Simulation summary

HSE06 hybrid DFT predicts that the Te self-interstitial (Te_i) in orthorhombic ScInTe3 (Cmc2_1) has a transition level above valence band (+2/+1) of 0.04 eV, a transition level below conduction band (+2/+1) of 1.12 eV, a transition level above valence band (+1/0) of 0.12 eV, a transition level below conduction band (+1/0) of 1.04 eV, a transition level above valence band (0/-1) of 1.01 eV and a transition level below conduction band (0/-1) of 0.15 eV.

HSE06 hybrid DFT gives the Si–Mg complex (SiIn–MgIn) in bixbyite indium(III) oxide (remark: the host may rearrange around Mg_In–Si_In(+2)) a transition level above valence band (+2/+1) of 0.51 eV and a transition level below conduction band (+2/+1) of 2.09 eV.

DD-RSH-CAM gives Si on Se's site in SiSe2 (P21/c) (site 4e at 0.49 0.19 0.73) a transition level above valence band (-1/-2) of 3.14 eV and a transition level below conduction band (-1/-2) of 0.72 eV.

HSE06 hybrid DFT predicts that Al on Ge's site in BeGeP2 (I-42d) has a transition level above valence band (0/-1) of 0.06 eV and a transition level below conduction band (0/-1) of 1.56 eV.

HSE06 hybrid DFT gives interstitial O in S2I2O11 (P21/c) a transition level above valence band (+3/+2) of 0.23 eV, a transition level below conduction band (+3/+2) of 4.10 eV, a transition level above valence band (+2/+1) of 1.73 eV and a transition level below conduction band (+2/+1) of 2.60 eV.

HSE06 hybrid DFT predicts that a vacant Zn site (VZn) in monoclinic RbZn4(BO3)3 (P2/c) (4g site at (0.49, 0.15, 0.12)) has a transition level above valence band (-1/-2) of 1.60 eV and a transition level below conduction band (-1/-2) of 3.16 eV.

DD-RSH-CAM predicts that a Nd dopant on a Cd site (NdCd) in tetragonal AgCuCdGeSe4 (I-4) (remark: 4f levels left out) has a transition level above valence band (+1/0) of 1.12 eV and a transition level below conduction band (+1/0) of 0.00 eV.

r2SCAN with HSE06 band edges predicts that a Mg dopant on a Cu site (MgCu) in tetragonal La2Cu2O2TeS (P4mm) (remark: further charges may be stable) has a transition level above valence band (+1/-1) of 1.91 eV and a transition level below conduction band (+1/-1) of 0.39 eV.

r2SCAN+rVV10 with HSE06 band edges gives Te on the Hg site (TeHg) in cubic ordered Mg0.25Hg0.75Te (P-43m) a transition level above valence band (+2/+1) of 0.22 eV, a transition level below conduction band (+2/+1) of 0.55 eV, a transition level above valence band (+1/0) of 0.30 eV and a transition level below conduction band (+1/0) of 0.46 eV.

HSE06 hybrid DFT gives N on the Zn site (NZn) in orthorhombic zinc silicon nitride a transition level above valence band (-1/-2) of 3.66 eV, a transition level below conduction band (-1/-2) of 1.17 eV, a transition level above valence band (-2/-3) of 4.06 eV and a transition level below conduction band (-2/-3) of 0.77 eV.

r2SCAN with HSE06 band edges predicts that Hg on the Mg site (HgMg) in cubic ordered Mg0.75Hg0.25S (P-43m) has a transition level above valence band (+2/0) of 0.39 eV and a transition level below conduction band (+2/0) of 2.58 eV.

DD-RSH-CAM predicts that a Li dopant on a Cd site (LiCd) in rhombohedral ordered CdTe0.25Se0.75 (R3m) (3a (0, 0, 0.75)) has a transition level above valence band (0/-1) of 0.09 eV and a transition level below conduction band (0/-1) of 1.23 eV.

HSE06 hybrid DFT predicts that a Br dopant on a S site (BrS) in trigonal Li4P2S6 (lithium hexathiohypodiphosphate) (P-3m1) (Wyckoff position 6i (0.23, 0.77, 0.24)) has a transition level above valence band (+1/0) of 1.98 eV, a transition level below conduction band (+1/0) of 1.75 eV, a transition level above valence band (0/-1) of 2.19 eV and a transition level below conduction band (0/-1) of 1.53 eV.

HSE06 hybrid DFT predicts that a W dopant on a Sb site (WSb) in trigonal BiSnSbO6 (P-31c) (remark: further charges may be stable) has a transition level above valence band (+1/0) of 2.52 eV, a transition level below conduction band (+1/0) of 0.92 eV, a transition level above valence band (0/-1) of 3.18 eV and a transition level below conduction band (0/-1) of 0.26 eV.

r2SCAN+rVV10 with HSE06 band edges predicts that Te on Zn's site in Zn2TeSe (P-4m2) has a transition level above valence band (+2/+1) of 0.15 eV, a transition level below conduction band (+2/+1) of 1.84 eV, a transition level above valence band (+1/0) of 0.57 eV, a transition level below conduction band (+1/0) of 1.42 eV, a transition level above valence band (0/-1) of 1.45 eV and a transition level below conduction band (0/-1) of 0.53 eV.

r2SCAN with HSE06 band edges predicts that a vacant As site (VAs) in monoclinic ordered MgSiAs0.5P1.5 (C2) has a transition level above valence band (+3/+2) of 0.28 eV, a transition level below conduction band (+3/+2) of 1.65 eV, a transition level above valence band (+2/+1) of 0.34 eV, a transition level below conduction band (+2/+1) of 1.59 eV, a transition level above valence band (+1/0) of 0.91 eV and a transition level below conduction band (+1/0) of 1.03 eV.

r2SCAN with HSE06 band edges gives Cu at an interstitial site (Cu_i) in beta-beryllium oxide (remark: further charges may be stable) a transition level above valence band (+3/+2) of 0.14 eV, a transition level below conduction band (+3/+2) of 9.00 eV, a transition level above valence band (+2/+1) of 2.75 eV, a transition level below conduction band (+2/+1) of 6.39 eV, a transition level above valence band (+1/-1) of 6.91 eV and a transition level below conduction band (+1/-1) of 2.23 eV.

HSE06 hybrid DFT gives H at an interstitial site (H_i) in tetragonal AuCl (gold(I) chloride) (I4_1/amd) (remark: further charges may be stable) a transition level above valence band (+1/-1) of 0.89 eV and a transition level below conduction band (+1/-1) of 1.26 eV.

r2SCAN+rVV10 with HSE06 band edges predicts that Sb on the Te site (SbTe) in tetragonal Ga4GeSb2Te (I-42m) has a transition level above valence band (0/-1) of 0.01 eV and a transition level below conduction band (0/-1) of 0.90 eV.

r2SCAN with HSE06 band edges gives a F dopant on an As site (FAs) in zinc-blende gallium arsenide a transition level above valence band (+2/0) of 0.43 eV, a transition level below conduction band (+2/0) of 0.92 eV, a transition level above valence band (0/-2) of 1.27 eV and a transition level below conduction band (0/-2) of 0.08 eV.

HSE06 hybrid DFT predicts that H at an interstitial site (H_i) in monoclinic Ca4Al2Si2O11 (C2) has a transition level above valence band (+1/-1) of 3.92 eV and a transition level below conduction band (+1/-1) of 2.65 eV.

PBE0 gives the Ti–Ca complex (TiAl–CaAl) in sapphire (aluminum oxide) a transition level above valence band (+2/+1) of 0.70 eV, a transition level above valence band (+1/0) of 1.05 eV, a transition level above valence band (0/-1) of 4.99 eV and a transition level above valence band (-1/-2) of 7.12 eV.

r2SCAN with HSE06 band edges gives F at an interstitial site (F_i) in zinc-blende Ge0.5Si0.5 (F-43m) a transition level above valence band (+1/-1) of 0.41 eV and a transition level below conduction band (+1/-1) of 0.69 eV.

r2SCAN with HSE06 band edges predicts that H at an interstitial site (H_i) in monoclinic Cu2HgGeSe2S2 (C2) has a transition level above valence band (+1/0) of 0.75 eV and a transition level below conduction band (+1/0) of 0.01 eV.